r²SCAN run on CaLa2ZrO6 (space group R-3) finished: shortest Zr–O distance = 2.10 Å, shortest Ca–O distance = 2.32 Å, shortest La–O distance = 2.35 Å